Simulation summary

r2SCAN run on Mg₂Au₉Ag in P4/mmm, tetragonal finished: N(E) within ~0.4 eV of E_F = 0.276 states/eV per atom
PBEsol run on TaV2Ge6 in C222, (001) surface, 19.8 Å film finished: total magnetic moment per atom = 0.11 μ_B/atom
PBEsol run on La₃AlO in Pm3̄m, cubic, neutral interstitial H (Hᵢ), supercell size: 40 atoms finished: N(E) within ~0.4 eV of E_F = 0.682 states/eV per atom
r2SCAN run on CaAg2In in P63/mmc, (10-10) surface, 12.3 Å film finished: E_vac − E_F = 3.28 eV